Calculated properties

When hexagonal Hf4CrC2Te in P-6m2, no. 187 (at the lattice parameters of Hf4AlC2Te) is calculated with rMS-RPBEl, the magnetic moment is 0.38 μB/atom.

When CuAu-ordered In0.5Ga0.5P (-2.4% (001) biaxial strain) is calculated with PBEsol (remark: doubtful), the relative permittivity εr (electronic contribution, averaged over directions) is 11.16 and the orientationally averaged refractive index in the long-wavelength limit is 3.340.